Calculated properties

compound, symmetry, observed, method, result
2H-TaSe2, P63/mmc, density 8.66 g/cm³ (2H), r2SCAN meta-GGA, density 8.01 g/cm³; energy above competing phases -83 meV/atom
tetragonal potassium iodide KI4, "P4/mcc, No. 124", -, DFT (PBE), density 3.80 g/cm³; energy above competing phases 175 meV/atom; cohesive energy 1.66 eV/atom; states at Fermi level 1.36 per eV per atom
CaBeC, P-6m2, -, r2SCAN meta-GGA, density 2.74 g/cm³; cohesive energy 4.48 eV/atom; states at Fermi level 0.163 per eV per atom
BaTeO3, R3c, -, optB86b-vdW, density 6.02 g/cm³; energy above competing phases 22 meV/atom
tetragonal Mg2ZnIn intermetallic, "P4/mmm, No. 123", -, DFT (PBEsol), density 4.78 g/cm³; states at Fermi level 0.37 per eV per atom
rhombohedral tin ruthenium molybdenum oxide Sn3RuMoO4, "R3m, No. 160", -, DFT (PBE), density 6.52 g/cm³; energy above competing phases 120 meV/atom; cohesive energy 5.03 eV/atom
rhombohedral ErOBr, "R-3m, No. 166", -, r²SCAN+rVV10, density 7.28 g/cm³; energy above competing phases 12 meV/atom
hexagonal CsKCO3, "P63/mmc, No. 194", -, r2SCAN meta-GGA, density 3.64 g/cm³; energy above competing phases -2 meV/atom; cohesive energy 4.84 eV/atom
SbAsF6, Pm, -, r2SCAN meta-GGA, density 3.87 g/cm³; energy above competing phases 7 meV/atom; cohesive energy 3.70 eV/atom
monoclinic indium telluride In2Te3, "Cc, No. 9", "In2Te3 (F-43m): cohesive energy 2.72 eV per atom (heats of formation); In2Te3 (α, ordered-vacancy zincblende type, F-43m): density 5.79 g/cm³ (probably mixture of two ordered phases)", r²SCAN+rVV10, density 5.63 g/cm³; energy above competing phases 7 meV/atom; cohesive energy 2.97 eV/atom
hexagonal cesium molybdenum sulfide CsMo3S3, "P63/m, No. 176", -, DFT (PBE), density 4.92 g/cm³; cohesive energy 4.97 eV/atom
rhombohedral yttrium gold selenide YAuSe2, "R-3m, No. 166", -, r²SCAN+rVV10, density 6.19 g/cm³; energy above competing phases 140 meV/atom; cohesive energy 4.65 eV/atom
tetragonal copper zinc titanium sulfide Cu2ZnTiS4, "I-4, No. 82", -, r²SCAN+rVV10, density 4.11 g/cm³; energy above competing phases 42 meV/atom; cohesive energy 4.29 eV/atom
rhombohedral Na5Si(PO4)3, "R32, No. 155", -, DFT (PBEsol), density 2.98 g/cm³
trigonal Mg5CdTe2O12, "P31, No. 144", -, r2SCAN meta-GGA, density 4.93 g/cm³; cohesive energy 4.56 eV/atom
LiGe2N3, Cmc21, -, r²SCAN+rVV10, density 4.90 g/cm³; energy above competing phases -136 meV/atom; cohesive energy 4.53 eV/atom